When an unsupported 8-cation-layer ZrO2 (101) slab cleaved from the tetragonal P42/nmc phase (hkl in the 3.6 × 3.6 × 5.2 Å cell setting, 4 H2O/45 Å² adsorbed on each face) is calculated with r²SCAN on r²SCAN+rVV10 geometries (remark: not checked against measurements; sensitive to the arrangement of H), the magnitude of the vacuum-level step across the film is 0.01 eV. When an isolated slab with 8 metal-atom layers built from bulk ferroelectric Pca21 HfO2 in the (110) orientation (bulk P along [001], NH-substituted surfaces (1 O replaced per 36 Å² on each)) is calculated with PBEsol on r²SCAN+rVV10 geometries (remark: not checked against measurements; sensitive to the arrangement of H), the magnitude of the vacuum-level step across the film is 0.01 eV. When a free-standing (101) film of 5 cation layers cut from tetragonal (P42/nmc) Hf0.5Zr0.5O2 (indexed on a 3.6 × 3.6 × 5.2 Å cell, Hf and Zr in alternate planes, with 4 H2O taken up on each face per 45 Å² cell) is calculated with PBEsol on r²SCAN+rVV10 geometries (remark: not checked against measurements; it may have no barrier to the lower form; sensitive to the arrangement of H; only metastable), the magnitude of the vacuum-level step across the film is 0.02 eV.